Task: estimate the optB88-vdW//r²SCAN+rVV10 result for the reaction Ru(PhEt)(Et-chd·H)* + H2 → RuH(PhEt)(Et-chd·H)* + H* (with that H on an atom that held the fragment) on methylated amorphous SiO2 (a model of SiOCH), with 2.8 Si-CH3 and 1.4 OH per nm², carrying the product of O-H* + Ru(PhEt)(Et-chd) → O-Ru(PhEt)(Et-chd·H)* (1.45 nm² of surface per supercell) (remark: not checked against measurements; a lower path may exist; one patch of a glass that a learned potential made; the slab may have a lower form).
Answer: activation barrier from the adsorbed state 1.15 eV and transition-state energy relative to the separated reactants 1.07 eV

Task: estimate the RPBE//r²SCAN+rVV10 result for the etch step (*Si)2(*SiH)SiH + HF(g) + H2O(g) → (*Si)(*SiH)SiHF + *SiH + H2O(g) (HF breaking the Si-Si back bond, with H2O as the proton's relay) on Si(100)-(2×1):H with one H on each dimer atom (periodic surface cell, 1.18 nm² in area) (remark: r2SCAN+rVV10 missed its lab check on barriers).
Answer: activation energy from the adsorbed state 1.62 eV, transition-state energy relative to the separated reactants 1.57 eV and barrier for the reverse step, starting from the adsorbed products 1.56 eV